DFT results

Task: estimate the HSE06 hybrid DFT result for the F<sub>O</sub>–H<sub>i</sub> pair in rock-salt MgO (charge +1, spin 1/2, about C3v symmetry, nucleus: Mg with 6 O at 2.08 to 2.12 Å, 3.59 Å from the atom with the most spin, mean of 6 alike) (remark: this charge is never the stable one; the isotropic part lacks core polarization).
Answer: smallest-magnitude principal value of the ²⁵Mg hyperfine tensor -0.49 MHz, ²⁵Mg principal hyperfine coupling constant of intermediate magnitude -0.56 MHz and ²⁵Mg principal hyperfine coupling constant of largest magnitude -1.08 MHz